| Compound | Space group | Theory | Remark | Result | expt. |
|---|---|---|---|---|---|
| trigonal Zn₂SnS₂Se | No. 156 | r²SCAN | doubtful: the cell is unstable against strain in DFT | shear modulus (Hill average) 12.08 GPa; Young's modulus (Hill average) 31.35 GPa; elastic constant C11 111.7 GPa; elastic constant C12 55.86 GPa; elastic constant C13 4.81 GPa; elastic constant C33 11.58 GPa | - |
| rhombohedral Rb₃SbTe₃ | No. 160 | MACE-MPA-0 (machine-learned potential) | - | shear modulus (Hill average) 5.43 GPa; Young's modulus (Hill average) 13.84 GPa; elastic constant C11 14.82 GPa; elastic constant C12 4.97 GPa; elastic constant C13 7.55 GPa; elastic constant C33 28.49 GPa | - |
| ZrTiPd | Cmcm | PET-OMat-S (machine-learned potential) | - | shear modulus (Hill average) 39.98 GPa; Young's modulus (Hill average) 108.2 GPa; highest zone-centre vibration of the computed cell 254.4 cm⁻¹; energy of mixing from Zr2Pd and Ti2Pd in the I4/mmm structure 29.69 meV/atom; Poisson's ratio (Hill average) 0.352; longitudinal speed of sound in a polycrystal 4.857 km/s | - |
| cubic TiAuAl | No. 216 | GGA-PBEsol | - | shear modulus (Hill average) 58.25 GPa; Young's modulus (Hill average) 152.1 GPa; elastic constant C11 185.4 GPa; elastic constant C12 102.9 GPa; elastic constant C44 73.41 GPa | - |
| hexagonal trimagnesium dinitride | No. 194 | r²SCAN | - | shear modulus (Hill average) 80.90 GPa; Young's modulus (Hill average) 197.9 GPa; elastic constant C11 227.4 GPa; elastic constant C12 96.54 GPa; elastic constant C13 50.69 GPa | - |
| cubic Sr₂ScRuO₆ | No. 225 | MACE-MPA-0 (machine-learned potential) | not the ground state | shear modulus (Hill average) 75.91 GPa; Young's modulus (Hill average) 194.8 GPa; elastic constant C11 277.9 GPa; elastic constant C12 85.30 GPa; elastic constant C44 64.69 GPa; Poisson's ratio (Hill average) 0.283 | - |
| rhombohedral CsRb₂Au₃Bi₂ | No. 166 | PET-OMAD-S+D3(BJ) (machine-learned potential) | - | shear modulus (Hill average) 11.45 GPa; Young's modulus (Hill average) 30.12 GPa; elastic constant C11 38.54 GPa; elastic constant C12 20.17 GPa; elastic constant C13 18.64 GPa; elastic constant C33 54.20 GPa | - |
| monoclinic BePbSn₂Te₄ | No. 10 | PET-OMAD-S (machine-learned potential) | - | shear modulus (Hill average) 20.33 GPa; Young's modulus (Hill average) 53.39 GPa; Poisson's ratio (Hill average) 0.313; longitudinal speed of sound in a polycrystal 3.252 km/s; transverse speed of sound in a polycrystal 1.697 km/s; elastic Debye temperature 185.4 K | - |
| Ta3Nb | Fm-3m | PET-OMAD-S (machine-learned potential) | - | shear modulus (Hill average) 22.97 GPa; Young's modulus (Hill average) 65.92 GPa; elastic constant C11 197.6 GPa; elastic constant C12 154.2 GPa; elastic constant C44 23.83 GPa; Poisson's ratio (Hill average) 0.435 | - |
| rhombohedral Ga₆NP₄As | No. 146 | MACE-MPA-0+D3(BJ) (machine-learned potential) | - | shear modulus (Hill average) 39.45 GPa; Young's modulus (Hill average) 101.4 GPa; elastic constant C11 136.9 GPa; elastic constant C12 57.60 GPa; elastic constant C13 38.66 GPa; elastic constant C33 166.1 GPa | - |
| rhombohedral Mg₃Zn₄Te₇ | No. 160 | PET-OMat-S (machine-learned potential) | - | shear modulus (Hill average) 15.77 GPa; Young's modulus (Hill average) 41.64 GPa; elastic constant C11 63.84 GPa; elastic constant C12 28.21 GPa; elastic constant C13 23.02 GPa; elastic constant C33 71.82 GPa | - |
| orthorhombic dicalcium germanate | No. 55 | rigid-ion Morse (force field) | - | shear modulus (Hill average) 75.99 GPa; Young's modulus (Hill average) 195.6 GPa; Poisson's ratio (Hill average) 0.287; longitudinal speed of sound in a polycrystal 7.695 km/s; transverse speed of sound in a polycrystal 4.208 km/s; elastic Debye temperature 610.5 K | - |
| BaO | P63/mmc | GGA-PBEsol | - | shear modulus (Hill average) 14.65 GPa; Young's modulus (Hill average) 40.78 GPa; elastic constant C11 77.14 GPa; elastic constant C12 67.62 GPa; elastic constant C13 40.37 GPa | BaO (rock salt, Fm-3m): shear modulus 36.7 GPa (280 K, adiabatic, Hill average of single-crystal constants, ultrasonic pulse) |
| tetragonal Ca₂IrCdC | No. 123 | PET-OMat-S (machine-learned potential) | - | shear modulus (Hill average) 40.94 GPa; Young's modulus (Hill average) 103.7 GPa; elastic constant C11 125.7 GPa; elastic constant C12 8.09 GPa; elastic constant C13 33.73 GPa; elastic constant C33 352.2 GPa | - |
| TaAu4 | C2/m | SevenNet-l3i5 (machine-learned potential) | doubtful: it relaxed to a cell whose proportions differ from the given one's by over 8% | shear modulus (Hill average) 15.31 GPa; Young's modulus (Hill average) 44.56 GPa; highest zone-centre vibration of the computed cell 136.9 cm⁻¹; Poisson's ratio (Hill average) 0.455; longitudinal speed of sound in a polycrystal 3.210 km/s; transverse speed of sound in a polycrystal 0.919 km/s | - |
| CaNi3Al2 | P6/mmm | GGA-PBEsol | - | shear modulus (Hill average) 70.33 GPa; Young's modulus (Hill average) 175.3 GPa; elastic constant C11 190.4 GPa; elastic constant C12 57.48 GPa; elastic constant C13 77.65 GPa; elastic constant C33 242.4 GPa | - |
| Cr2WRh9 | P-3m1 | PET-OMat-S (machine-learned potential) | - | shear modulus (Hill average) 148.7 GPa; Young's modulus (Hill average) 363.6 GPa; elastic constant C11 442.4 GPa; elastic constant C12 121.9 GPa; elastic constant C13 92.72 GPa; elastic constant C33 466.7 GPa | - |
| MgZnP | C2/m | GGA-PBEsol | - | shear modulus (Hill average) 26.02 GPa; Young's modulus (Hill average) 68.90 GPa; Poisson's ratio (Hill average) 0.324; longitudinal speed of sound in a polycrystal 5.205 km/s; transverse speed of sound in a polycrystal 2.656 km/s; elastic Debye temperature 337.4 K | - |
| KRbAl2O4 | I-4 | MACE-MPA-0 (machine-learned potential) | - | shear modulus (Hill average) 31.33 GPa; Young's modulus (Hill average) 81.60 GPa; highest zone-centre vibration of the computed cell 835.5 cm⁻¹; energy of mixing from RbAlO2 and KAlO2 in the I-42d structure 3.639 meV/atom; Poisson's ratio (Hill average) 0.302; longitudinal speed of sound in a polycrystal 5.854 km/s | - |
| monoclinic CaMgIn₄O₈ | No. 6 | SevenNet-0+D3(BJ) (machine-learned potential) | doubtful: it relaxed to a cell whose proportions differ from the given one's by over 8% | shear modulus (Hill average) 36.65 GPa; Young's modulus (Hill average) 97.96 GPa; highest zone-centre vibration of the computed cell 625.3 cm⁻¹; Poisson's ratio (Hill average) 0.337; longitudinal speed of sound in a polycrystal 5.161 km/s; transverse speed of sound in a polycrystal 2.562 km/s | - |
| hexagonal RbZnSb | No. 187 | PET-OMat-S (machine-learned potential) | - | shear modulus (Hill average) 15.87 GPa; Young's modulus (Hill average) 38.58 GPa; elastic constant C11 70.21 GPa; elastic constant C12 17.51 GPa; elastic constant C13 3.81 GPa; elastic constant C33 32.27 GPa | - |
| tetragonal Ti₂CuPd₅ | No. 139 | EAM (force field) | - | shear modulus (Hill average) 36.15 GPa; Young's modulus (Hill average) 99.64 GPa; highest zone-centre vibration of the computed cell 265.3 cm⁻¹; Poisson's ratio (Hill average) 0.378; longitudinal speed of sound in a polycrystal 4.447 km/s; transverse speed of sound in a polycrystal 1.968 km/s | - |
| trigonal LaPtBiO₆ | No. 149 | MACE-MPA-0 (machine-learned potential) | - | shear modulus (Hill average) 36.64 GPa; Young's modulus (Hill average) 99.41 GPa; elastic constant C11 183.5 GPa; elastic constant C12 108.3 GPa; elastic constant C13 86.88 GPa; elastic constant C33 133.5 GPa | - |
| monoclinic BaCaSn₂Te₄ | No. 10 | PET-OMAD-S (machine-learned potential) | - | shear modulus (Hill average) 22.35 GPa; Young's modulus (Hill average) 56.73 GPa; Poisson's ratio (Hill average) 0.269; longitudinal speed of sound in a polycrystal 3.553 km/s; transverse speed of sound in a polycrystal 1.997 km/s; elastic Debye temperature 203.7 K | - |